First-principles data

r2SCAN+rVV10 run on LaRh(010)/distrontium germanide (001) (remark: this method failed a lab check: work of separation) finished: interface separation energy = 0.91 J m-2
r2SCAN+rVV10 run on palladium(001) coating on carbon(001) (diamond type) (remark: this method failed its lab check) finished: work of interfacial separation per unit area = 3.46 J m-2, work of adhesion (lesser of the work of separation and twice the metal surface energy) = 3.46 J m-2, Young–Dupré contact angle = 49 °; vs experimental value: Pd on C (graphite): work of adhesion = 2.5 J/m² (1833 K, liquid metal, contact angle)
r2SCAN+rVV10 run on Ti₂AlN(0001)/tantalum arsenide (101) finished: interface separation energy = 4.14 J m-2, smallest cross-interface atomic separation = 2.36 angstrom, V_CPD = 0.22 eV
r2SCAN+rVV10 run on Pnma CoB(210) on I41/amd Sn(100) finished: interface separation energy = 1.94 J m-2, smallest cross-interface atomic separation = 2.40 angstrom, V_CPD = 1.36 eV